[AM05] ZrTa2Nb3 intermetallic (P4/mmm, no. 123), (110) surface plane, t_film = 4.7 Å: calculated energy gap = 0.0 eV
[DFT (LDA)] (10-10)-oriented delafossite YCuO2 surface (R-3m, no. 166), t_film = 4.1 Å: calculated energy gap = 0.0 eV [experimental value: bulk YCuO2 (phase not stated): optical gap = 3.5 eV]
[MS1] Ir3InAl2 intermetallic (P4/mmm, no. 123), (110) surface plane, t_film = 6.3 Å: calculated energy gap = 0.0 eV
[DFT-HSE06] Co3SiGe3 (Cm, no. 8): calculated energy gap = 0.0 eV